| Compound | System | Theory | Remark | q<sub>Bader</sub> of the reacting Ta atom at the transition state [e] | q<sub>Bader</sub> of the reacting H atom at the transition state [e] |
|---|---|---|---|---|---|
| amorphous Ta<sub>2</sub>O<sub>5</sub> with 4.7 OH/nm² | reaction OH* + EtOH → OEt* + H2O (EtOH = ethanol), simulation cell cross-section 1.27 nm² | r2SCAN+rVV10 | one patch of a glass that a learned potential made; the slab has a lower form | 3.04 | 0.64 |